Simulation summary

O interstitial near the amorphous Al2O3/bixbyite In2O3(001) interface, a-Al2O3, 2.7 Å from interface 2, neighbours 1 Al + 1 In + 1 O at q = +2, 2 Al + 2 In at q = -2 by r2SCAN (remark: one site in one model; the glass itself may hold the carrier; not converged with the cell's size; its depth differs with its charge; the same calculation in HSE06 missed its lab check) → thermodynamic charge transition level ε(+2/0) above the valence-band maximum of bixbyite In2O3 0.54 eV